{"formula": "amorphous Sr0.37Al0.33Si0.3O1.47", "xc": "r2SCAN+rVV10", "remark": "a learned potential made the glass", "high-frequency dielectric constant ε∞": 2.64, "static dielectric constant κ": 8.44}
{"formula": "amorphous Sn0.57Ga0.33Zn0.1O1.73", "xc": "r2SCAN+rVV10", "remark": "a learned potential made the glass", "high-frequency dielectric constant ε∞": 4.13, "static dielectric constant κ": 14.2}
{"formula": "amorphous Ge14S50Se36", "xc": "r2SCAN+rVV10", "remark": "a learned potential made the glass", "high-frequency dielectric constant ε∞": 5.45, "static dielectric constant κ": 6.63}
{"formula": "amorphous Se-Ge-Ga (30 at.% Ge and 10 at.% Ga, balance Se)", "xc": "r2SCAN+rVV10", "remark": "a learned potential made the glass", "high-frequency dielectric constant ε∞": 7.74, "static dielectric constant κ": 13.2}
{"formula": "amorphous Si65Zn35 oxide", "xc": "r2SCAN+rVV10", "remark": "a learned potential made the glass", "high-frequency dielectric constant ε∞": 2.53, "static dielectric constant κ": 5.97}
{"formula": "amorphous Se0.43S0.31As0.26", "xc": "r2SCAN+rVV10", "remark": "a learned potential made the glass", "high-frequency dielectric constant ε∞": 6.86, "static dielectric constant κ": 9.71}
{"formula": "amorphous In95Si5 oxide", "xc": "r2SCAN+rVV10", "remark": "a learned potential made the glass", "high-frequency dielectric constant ε∞": 4.36, "static dielectric constant κ": 14.7}
{"formula": "amorphous hafnium aluminum oxynitride (Al/(Hf+Al) = 0.43, N/(N+O) = 0.21)", "xc": "r2SCAN+rVV10", "remark": "a learned potential made the glass", "high-frequency dielectric constant ε∞": 4.29, "static dielectric constant κ": 17.7}
{"formula": "amorphous B0.46Si0.31Zr0.23O1.77", "xc": "r2SCAN+rVV10", "remark": "a learned potential made the glass", "high-frequency dielectric constant ε∞": 2.70, "static dielectric constant κ": 6.65}
{"formula": "amorphous Hf52La37Al11 oxide", "xc": "r2SCAN+rVV10", "remark": "a learned potential made the glass", "high-frequency dielectric constant ε∞": 4.09, "static dielectric constant κ": 21.2}
{"formula": "amorphous Al42Si36Hf22 oxynitride with 21% N", "xc": "r2SCAN+rVV10", "remark": "a learned potential made the glass", "high-frequency dielectric constant ε∞": 3.33, "static dielectric constant κ": 9.70}
{"formula": "amorphous Hf0.54Y0.24Al0.11Ti0.11O1.82", "xc": "r2SCAN+rVV10", "remark": "a learned potential made the glass", "high-frequency dielectric constant ε∞": 4.17, "static dielectric constant κ": 18.4}
{"formula": "amorphous Si51H49 at 1.983 g/cm³", "xc": "r2SCAN+rVV10", "remark": "a learned potential made the glass", "high-frequency dielectric constant ε∞": 8.86, "static dielectric constant κ": 10.8}
{"formula": "amorphous Ta0.72Al0.28O2.22", "xc": "r2SCAN+rVV10", "remark": "a learned potential made the glass", "high-frequency dielectric constant ε∞": 3.76, "static dielectric constant κ": 13.6}
{"formula": "amorphous silicon aluminum oxynitride (Al/(Si+Al) = 0.38, N/(N+O) = 0.62)", "xc": "r2SCAN+rVV10", "remark": "a learned potential made the glass", "high-frequency dielectric constant ε∞": 3.55, "static dielectric constant κ": 8.22}
{"formula": "amorphous Ta0.52Ga0.26Bi0.22O2.02", "xc": "r2SCAN+rVV10", "remark": "a learned potential made the glass", "high-frequency dielectric constant ε∞": 4.24, "static dielectric constant κ": 21.0}
{"formula": "amorphous Si64Al36 oxide", "xc": "r2SCAN+rVV10", "remark": "a learned potential made the glass", "high-frequency dielectric constant ε∞": 2.29, "static dielectric constant κ": 4.97}
{"formula": "amorphous In73W17Al10 oxide", "xc": "r2SCAN+rVV10", "remark": "a learned potential made the glass", "high-frequency dielectric constant ε∞": 4.21, "static dielectric constant κ": 14.9}
{"formula": "amorphous Al57Si23K20 oxide", "xc": "r2SCAN+rVV10", "remark": "a learned potential made the glass; the cells have voids", "high-frequency dielectric constant ε∞": 2.37, "static dielectric constant κ": 7.10}
{"formula": "amorphous In57Mg30Al13 oxide", "xc": "r2SCAN+rVV10", "remark": "a learned potential made the glass", "high-frequency dielectric constant ε∞": 3.82, "static dielectric constant κ": 13.2}
{"formula": "amorphous Hf0.64Al0.29Zr0.07O1.86", "xc": "r2SCAN+rVV10", "remark": "a learned potential made the glass", "high-frequency dielectric constant ε∞": 4.02, "static dielectric constant κ": 18.3}
{"formula": "amorphous Zn80Mg11Ga9 oxide", "xc": "r2SCAN+rVV10", "remark": "a learned potential made the glass", "high-frequency dielectric constant ε∞": 3.98, "static dielectric constant κ": 11.5}
{"formula": "amorphous Ta0.8Hf0.13Si0.07O2.4", "xc": "r2SCAN+rVV10", "remark": "a learned potential made the glass", "high-frequency dielectric constant ε∞": 4.18, "static dielectric constant κ": 17.5}
{"formula": "amorphous S0.85Se0.1As0.05", "xc": "r2SCAN+rVV10", "remark": "a learned potential made the glass", "high-frequency dielectric constant ε∞": 4.83, "static dielectric constant κ": 5.35}
{"formula": "amorphous Ta0.77La0.12Al0.11O2.27", "xc": "r2SCAN+rVV10", "remark": "a learned potential made the glass", "high-frequency dielectric constant ε∞": 3.98, "static dielectric constant κ": 18.9}
{"formula": "amorphous Si54Ge22Ti16B8 oxide", "xc": "r2SCAN+rVV10", "remark": "a learned potential made the glass; the cells have voids", "high-frequency dielectric constant ε∞": 2.46, "static dielectric constant κ": 5.05}
{"formula": "amorphous Hf0.53Mg0.47O1.53", "xc": "r2SCAN+rVV10", "remark": "a learned potential made the glass", "high-frequency dielectric constant ε∞": 3.80, "static dielectric constant κ": 18.2}
{"formula": "amorphous As0.35Se0.34Sb0.31", "xc": "r2SCAN+rVV10", "remark": "a learned potential made the glass", "high-frequency dielectric constant ε∞": 15.0, "static dielectric constant κ": 26.7}
{"formula": "amorphous In0.54Ga0.37Hf0.09O1.54", "xc": "r2SCAN+rVV10", "remark": "a learned potential made the glass", "high-frequency dielectric constant ε∞": 4.13, "static dielectric constant κ": 14.9}
{"formula": "amorphous Ge34Sb13Se30Te23", "xc": "r2SCAN+rVV10", "remark": "a learned potential made the glass", "high-frequency dielectric constant ε∞": 14.5, "static dielectric constant κ": 32.0}
{"formula": "amorphous lanthanum zirconium oxynitride (Zr/(La+Zr) = 0.4, N/(N+O) = 0.05)", "xc": "r2SCAN+rVV10", "remark": "a learned potential made the glass", "high-frequency dielectric constant ε∞": 4.50, "static dielectric constant κ": 25.5}
{"formula": "amorphous Si0.4Al0.31Ti0.19B0.1O1.79", "xc": "r2SCAN+rVV10", "remark": "a learned potential made the glass", "high-frequency dielectric constant ε∞": 2.85, "static dielectric constant κ": 7.27}